DFT results

Within HSE06, the (101) surface of Ga1 Rh1 Sr1 (space group P4/nmm) (slab thickness = 11.2 Å) (remark: doubtful: it includes the strain energy of another functional's geometry) is found to have a surface energy of 1.0 J/m².

The (11-20) surface of RbMgRhCl6 (space group P312) (9.4 Å film) was studied in r²SCAN, where its surface energy equals 0.4 J/m².

The (11-20) surface of C2 In1 Sb1 V4 (space group P-6m2) (slab thickness = 4.6 Å) was studied in r²SCAN, where its surface energy equals 2.0 J/m².

Within HSE06, the (100) surface of Bi1 Te3 Y4 (space group I4/mmm) (slab thickness = 6.1 Å) (remark: doubtful: it includes the strain energy of another functional's geometry) is found to have a surface energy of 0.3 J/m².

The (110) surface of Ag1 F6 Ni1 Rb2 (space group Fm-3m) (slab thickness = 11.9 Å) was studied in HSE06 (remark: doubtful: it includes the strain energy of another functional's geometry), where its surface energy equals 0.3 J/m².

Within PET-OMat-S (machine-learned potential), the (11-20) surface of Au1 Fe1 Pt2 (space group R-3m) (slab thickness = 4.1 Å) is found to have a surface energy of 1.7 J/m².

Within LDA, the (100) surface of SrCaAg (space group I4mm) (5.7 Å film) is found to have a surface energy of 1.0 J/m².

Within PBEsol, the (11-20) surface of Ba1 Ca4 Sr2 (space group P3m1) (slab thickness = 6.0 Å) is found to have a surface energy of 0.5 J/m².

The (110) surface of Mo1 Ti5 Zn4 (space group P4/mmm) (slab thickness = 4.5 Å) was studied in SevenNet-l3i5 (machine-learned potential), where its surface energy equals 1.3 J/m².

Within HISS, the (110) surface of Br1 F3 Pd1 Rb2 (space group Amm2) (slab thickness = 5.4 Å) (remark: doubtful: it includes the strain energy of another functional's geometry) is found to have a surface energy of 0.2 J/m².

The (100) surface of C6 Hf2 Nb3 Ti1 (space group C2/m) (slab thickness = 14.3 Å) was studied in HSE06 (remark: doubtful: it includes the strain energy of another functional's geometry), where its surface energy equals 3.6 J/m².

Within HSE06, the (100) surface of Co5 Ta1 V2 (space group I4/mmm) (slab thickness = 9.0 Å) (remark: doubtful: it includes the strain energy of another functional's geometry) is found to have a surface energy of 3.3 J/m².

The (0001) surface of Nb3 W1 (space group R-3m) (slab thickness = 5.6 Å) was studied in r2SCAN+SOC (remark: doubtful: it includes the strain energy of another functional's geometry), where its surface energy equals 2.8 J/m².

The (11-20) surface of Be1 Mg1 Te4 Zn2 (space group P3m1) (slab thickness = 4.2 Å) was studied in PBEsol, where its surface energy equals 0.3 J/m².

The (10-10) surface of BaSr2Ag6 (space group P6/mmm) (7.1 Å film) was studied in r²SCAN, where its surface energy equals 0.7 J/m².

The (110) surface of Ru4Pt3 (space group I4/mmm) (5.7 Å film) was studied in PBEsol, where its surface energy equals 3.0 J/m².

Within PBEsol, the (100) surface of Rh2 Sn1 Ti1 (space group I4/mmm) (slab thickness = 6.1 Å) is found to have a surface energy of 2.1 J/m².

Within PET-OMat-S (machine-learned potential), the (110) surface of Mn3Fe4Co2Ni (space group Pmmm) (4.0 Å film) is found to have a surface energy of 2.2 J/m².

The (110) surface of Mg1 Pd1 Pt1 Zr1 (space group F-43m) (slab thickness = 9.2 Å) was studied in rMS-RPBEl (remark: doubtful: it includes the strain energy of another functional's geometry), where its surface energy equals 1.4 J/m².

Within MACE-MPA-0 (machine-learned potential), the (10-10) surface of Ge1 Mn3 Sc2 (space group P6_3/mmc) (slab thickness = 8.5 Å) is found to have a surface energy of 1.5 J/m².

The (010) surface of RbSr2TaO5 (space group Immm) (12.5 Å film) was studied in SevenNet-0 (machine-learned potential), where its surface energy equals 0.9 J/m².

Within HSE12s, the (001) surface of Cd1 K2 S4 Sn1 (space group I-42m) (slab thickness = 13.4 Å) (remark: doubtful: it includes the strain energy of another functional's geometry) is found to have a surface energy of 0.8 J/m².

The (110) surface of Mo8Ru (space group I4/mmm) (13.2 Å film) was studied in PET-OMAD-S (machine-learned potential), where its surface energy equals 3.1 J/m².

Within MACE-MPA-0 (machine-learned potential), the (11-20) surface of Cd1 Pb2 Sn1 Te4 (space group R3m) (slab thickness = 6.7 Å) is found to have a surface energy of 0.3 J/m².